First-principles data

Q: What does LAK ΔSCF on r2SCAN geometries give for an O atom (neighbours Zn at 1.98 Å (which has 4 O), Zn at 2.04 Å (4 O), In at 2.16 Å (4 O), In at 2.17 Å (5 O); 3.47 Å from the defect) at an O vacancy holding one H (charge -1; as H on metal; the missing O was bonded to 1 In, 1 Ga and 1 Zn; nearest metals Ga at 1.7 Å, Zn at 1.9 Å, Zn at 2.9 Å, In at 3.2 Å and In at 3.6 Å) in low-density amorphous structure of InGaZnO4 at 5.24 grams per cubic centimetre (remark: not checked against measurements; a learned potential made the glass; it may ionize in a larger cell; metals trap two of the electrons, and in HSE06 such forms are almost never as stable as charge +1; without the cell's charged background, about 0.2 eV higher per unit of positive charge)?
A: The O 1s chemical shift in binding energy, referenced to the average of all O sites in the defect-free film is -1.03 eV.

Task: estimate the PBEsol ΔSCF on r2SCAN geometries result for a vacancy of Mg next to a vacancy of O in MgO (Fm-3m) (charge 0, atom: O with 5 Mg at 1.98 to 2.04 Å, 2.2 Å from the defect) (remark: such values missed their lab check).
Answer: E_B(O 1s) − E_B(O 1s, perfect crystal) -0.82 eV

Task: estimate the r2SCAN ΔSCF result for an O-site vacancy (VO) in low quartz (silica) (charge +2, atom: O with 3 Si at 1.77 to 1.81 Å, 1.8 Å from the defect) (remark: such values missed their lab check).
Answer: E_B(O 1s) − E_B(O 1s, perfect crystal) 3.58 eV, initial-state contribution to the O 1s core-level shift relative to the perfect crystal 3.96 eV and final-state relaxation contribution to the O 1s BE shift from the perfect-lattice value -0.38 eV

Task: estimate the r2SCAN ΔSCF on r2SCAN+rVV10 geometries result for an O atom (in a molecule with no bond to the surface; bonded to H and C; donating an H bond to O) of intact adsorbed CF3COOH on amorphous Al2O3 with 7.2 OH per nm² (coverage 0.90 per nm²) (remark: not checked against measurements; one small patch, and a learned potential made the glass; the surface is metastable, as it has a lower form; at best metastable, as a reacted form is lower).
Answer: O 1s CLS vs. gaseous CF3COOH (O site bonded to H and C) -2.83 eV, initial-state part of the O 1s shift (relative to O bonded to H and C in gaseous CF3COOH) -1.33 eV and final-state (screening) part of the O 1s shift (relative to O bonded to H and C in gaseous CF3COOH) -1.50 eV

Q: What does r2SCAN ΔSCF give for the F–Sn complex (F_i–Sn_In) in bixbyite indium oxide (Ia-3) (charge 0, on the In site with 6 O at 2.18 Å, atom: O with 1 Sn at 2.07 Å and 3 In at 2.16 to 2.28 Å, 2.1 Å from the defect) (remark: such values missed their lab check)?
A: The E_B(O 1s) − E_B(O 1s, perfect crystal) is 0.50 eV, the initial-state contribution to the O 1s core-level shift relative to the perfect crystal is 0.46 eV and the final-state relaxation contribution to the O 1s BE shift from the perfect-lattice value is 0.04 eV.

Task: estimate the HSE06 ΔSCF on r2SCAN geometries result for Sc on Zn's site in wurtzite ZnO (P63mc) (charge +1, atom: O with 1 Sc at 2.00 Å and 3 Zn at 2.02 Å, 2.0 Å from the defect) (remark: such values missed their lab check).
Answer: E_B(O 1s) − E_B(O 1s, perfect crystal) 0.75 eV

Q: What does HSE06 ΔSCF on r2SCAN+rVV10 geometries give for an O atom (bonded to O of the surface; accepting 2 H bonds from O) of adsorbed atomic O on 4H-SiC(0001) with each outermost Si capped by one OH (adsorbate coverage of 1.02 per nm²) (remark: not checked against measurements; an idealized termination; at best metastable, as a reacted form is lower; less sure, as electrons probably drifted into a level that the hole pulls down)?
A: The O 1s binding energy shift relative to O bonded to 2 H in gas-phase H2O is -3.34 eV.

Task: estimate the r2SCAN ΔSCF on HSE06 geometries result for an O atom (bonded to 3 Hf at 2.13 to 2.40 Å and 1 In at 2.19 Å; 1.6 Å into the amorphous HfO2 from the interface) in a stack of HfO2 on the In-terminated InAs(001) surface (remark: atoms' shifts narrowly missed their lab check; one small model of the interface).
Answer: O 1s chemical shift from the average binding energy in the bulk-like region of the amorphous HfO2 0.11 eV

Q: What does PBEsol ΔSCF on HSE06 geometries give for the mean line of the regular O atoms inside the amorphous HfO2 in a stack of a-HfO2-coated a-InGaZnO4 (remark: one small model of the interface; the band offset between the layers probably has the wrong sign)?
A: The O 1s chemical shift from the average binding energy in the bulk-like region of the amorphous InGaZnO4 is -0.61 eV.

Task: estimate the r2SCAN ΔSCF result for the O–O complex (O_i–O_i) in monoclinic gallium oxide (charge 0, on the O site with 3 Ga at 1.84 to 1.94 Å, atom: O with 1 O at 1.47 Å and 1 Ga at 1.89 Å, part of the defect) (remark: such values missed their lab check).
Answer: O 1s core-level binding energy shift relative to the average over O sites in the perfect crystal 1.23 eV, O 1s initial-state CLS vs. site-averaged O in the defect-free host 1.15 eV and core-hole screening component of the O 1s XPS chemical shift with respect to the mean over oxygen sites in the defect-free crystal 0.08 eV

Task: estimate the LAK ΔSCF on r2SCAN geometries result for an O atom (of a hydroxyl; neighbours Ga at 1.96 Å (which has 4 O), In at 2.27 Å (6 O), In at 2.30 Å (6 O); H at 1.001 Å; 1.0 Å from the defect) at interstitial H (charge +1; as a hydroxyl; nearest metals Zn at 2.4 Å, In at 2.6 Å, Ga at 2.6 Å, In at 2.8 Å and In at 3.1 Å) in amorphous In-Ga-Zn oxide (In:Ga:Zn = 5:1:3) (remark: a learned potential made the glass; without the cell's charged background, about 0.2 eV higher per unit of positive charge).
Answer: O 1s chemical shift in binding energy, referenced to the average of all O sites in the defect-free film 1.81 eV

Task: estimate the PBEsol ΔSCF on r2SCAN geometries result for the P–O complex (PN–ON) in wurtzite gallium nitride (P6_3mc) (charge +1, atom: O with 4 Ga at 2.01 to 2.03 Å, part of the defect) (remark: such values missed their lab check).
Answer: O 1s core-level binding energy shift relative to substitutional O on the N site in charge state +1 -0.05 eV

Task: estimate the HSE06 ΔSCF on r2SCAN geometries result for an O atom (of a hydroxyl; neighbours Ga at 1.92 Å (which has 3 O), In at 2.32 Å (6 O), In at 2.34 Å (6 O); H at 0.970 Å; 0.97 Å from the defect) at an O vacancy holding two H (charge +2; as one H on metal and a hydroxyl; the missing O was bonded to 2 In and 2 Ga; nearest metals Ga at 2.0 Å, In at 2.2 Å, Ga at 2.2 Å, In at 2.7 Å and Ga at 3.4 Å) in amorphous In-Ga oxide (In:Ga = 3:1) (remark: a learned potential made the glass; without the cell's charged background, about 0.2 eV higher per unit of positive charge).
Answer: O 1s chemical shift in binding energy, referenced to the average of all O sites in the defect-free film 2.42 eV

Task: estimate the PBEsol ΔSCF on HSE06 geometries result for an O atom (bonded to 1 Si at 1.66 Å and 2 Al at 1.90 to 1.92 Å; 2.4 Å from the defect's centre; 0.2 Å into the amorphous SiO2 from the interface) at an O vacancy (charge 0; 1.2 Å into the amorphous Al2O3 from the interface) in a stack of amorphous Al2O3 on amorphous SiO2 (remark: atoms' shifts narrowly missed their lab check; one small model of the interface).
Answer: O 1s binding energy shift with respect to the same atom without the defect -0.01 eV, initial-state part of the defect-induced O 1s BE shift (same atom, with vs. without the defect) 0.21 eV and O 1s ΔBE, final-state part (with defect minus without, same atom) -0.22 eV

Task: estimate the LAK ΔSCF on r2SCAN geometries result for an O atom (neighbours Ga at 1.92 Å (which has 4 O), In at 2.15 Å (5 O), Ga at 2.18 Å (5 O), In at 2.19 Å (5 O); 2.5 Å from the defect) at an O vacancy (charge +2; the missing O was bonded to 1 In and 2 Ga; nearest metals In at 2.2 Å, Ga at 2.7 Å, Ga at 2.8 Å, In at 3.3 Å and Ga at 3.5 Å) in non-crystalline In–Ga–Zn oxide with [In]:[Ga]:[Zn] = 1:4:1 (remark: not checked against measurements; a learned potential made the glass; without the cell's charged background, about 0.2 eV higher per unit of positive charge).
Answer: O 1s chemical shift in binding energy, referenced to the average of all O sites in the defect-free film 0.09 eV

Q: What does HSE06 ΔSCF on r2SCAN+rVV10 geometries give for a surface O atom (bonded to 3 La, and to Mo of the adsorbate; 0.1 Å below the adsorbate-free surface's top heavy atom) beside the adsorbed product of the step MoO2Cl2 → MoO2Cl* + Cl* on clean (0001) surface of hexagonal La2O3 (adsorbate coverage of 0.83 per nm²) (remark: its lab check passed, but had no case like this; the substrate's O line converged slowly; the product may have lower forms; a little less sure, as it converged slowly)?
A: The XPS chemical shift of O 1s from the substrate component is 0.42 eV.